Calculated properties

Formula  Symmetry  System  Functional  Remark  Result  experimental value
CdI2-type nickel dioxide  -  +1.6% uniaxial strain along [1-100]  rVV10  doubtful: it relaxed to a cell whose proportions differ from the given one's by over 8%  harmonic average of the effective mass of holes over crystal directions 3.125 m0; ΔE vs. the undeformed cell 2.315 meV per atom; uniaxial stress σ (positive in tension) 4.760 GPa  -
Li4HF3  Pm-3m, cubic  +1.5% uniaxial strain along [111], other dimensions held  LDA  -  harmonic average of the effective mass of holes over crystal directions 1.838 m0; ΔE vs. the undeformed cell 0.195 meV per atom; uniaxial stress σ (positive in tension) 2.282 GPa  -
Cu2BiSbS2Cl4  Amm2, orthorhombic  -  vdW-DF3-opt1  doubtful  harmonic average of the effective mass of holes over crystal directions 1.234 m0  -
chalcopyrite copper aluminum disulfide  -  -  PBEsol  -  harmonic average of the effective mass of holes over crystal directions 0.656 m0  hole mass 1.1 m_e (single crystal, heavy holes, topmost valence band V1, from exciton translation mass 1.0-1.3, exciton reflectivity analysis)
Sc2Si4O11  P-1, triclinic  at 3 GPa  r²SCAN+rVV10  doubtful  harmonic average of the effective mass of holes over crystal directions 5.561 m0  -
KFeSe2  C2/c, monoclinic  +0.75% biaxial strain in the (001) plane  r2SCAN  -  harmonic average of the effective mass of holes over crystal directions 1.061 m0; largest on-site spin moment 3.379 Bohr magnetons; ΔE vs. the undeformed cell 0.255 meV per atom; direction-averaged in-plane stress σ_ip (positive for tension) 0.265 GPa  unstrained KFeSe2 (C2/c): ordered moment 3 μB (for Fe, moment perpendicular to chain)
LiLuNiGe  F-43m, cubic  -  LAK  -  harmonic average of the effective mass of holes over crystal directions 0.256 m0  -
lead scandium tantalate  Pmm2, orthorhombic  -  r2SCAN  doubtful  harmonic average of the effective mass of holes over crystal directions 0.570 m0  -
ZnSnAsP  I212121, orthorhombic  +1.2% uniaxial strain along [100]  PBEsol  doubtful: the gap is so narrow that the bands may be inverted  harmonic average of the effective mass of holes over crystal directions 0.064 m0  -
ordered TaTe4I0.5Cl0.5  C2, monoclinic  -  LDA  -  harmonic average of the effective mass of holes over crystal directions 0.574 m0  -
C10H24P2O4  C2/m, monoclinic  -  LDA  doubtful  harmonic average of the effective mass of holes over crystal directions 2.616 m0  -
CuLi2IrH6  P-3m1  -  SG4  -  harmonic average of the effective mass of holes over crystal directions 0.702 m0; G_Hill 16.90 GPa; modulus of elasticity (Hill average) 44.48 GPa; c11 70.91 GPa; c12 13.63 GPa  -
MgZn2Cl6  C2/m  -1.5% biaxial strain in the (001) plane  r²SCAN+rVV10  doubtful  harmonic average of the effective mass of holes over crystal directions 1.107 m0  -
YAl2BN4  P2/m, monoclinic  -  PBEsol  -  harmonic average of the effective mass of holes over crystal directions 0.433 m0  -
AgCdPS4  I-4, tetragonal  on the lattice of NaCdPS4  TPSS  doubtful  harmonic average of the effective mass of holes over crystal directions 1.097 m0  -
C8H18N2Se4  C2/m, monoclinic  -  r²SCAN+rVV10  -  harmonic average of the effective mass of holes over crystal directions 2.314 m0  -
LiLu2NbO6  P21/c, monoclinic  -  HISS+SOC  doubtful  harmonic average of the effective mass of holes over crystal directions 2.193 m0  -
SiTe  Cmc21  -  r²SCAN+rVV10  doubtful  harmonic average of the effective mass of holes over crystal directions 0.402 m0  -
TlC4O2F2  P-1, triclinic  +1.5% uniaxial strain along [010]  r2SCAN  doubtful  harmonic average of the effective mass of holes over crystal directions 2.778 m0  -
magnesium boron nitride  P4/mmm, tetragonal  -  rSCAN  doubtful  harmonic average of the effective mass of holes over crystal directions 1.042 m0  -
seleninyl fluoride  Pca21, orthorhombic  -  r²SCAN+D3(BJ)  -  harmonic average of the effective mass of holes over crystal directions 1.614 m0  -
cadmium metaborate  I4/m, tetragonal  -3.6% uniaxial strain along [001], other dimensions held  PBEsol  -  harmonic average of the effective mass of holes over crystal directions 1.432 m0; ΔE vs. the undeformed cell 16.91 meV per atom; uniaxial stress σ (positive in tension) -14.24 GPa  -
Ga4Se3S  Cm  +2.25% shear strain between [010] and [100]  PBEsol+D3(BJ)  -  harmonic average of the effective mass of holes over crystal directions 0.292 m0  -
Li2CAs2  I4/mmm  -  AM05  doubtful  harmonic average of the effective mass of holes over crystal directions 0.222 m0  -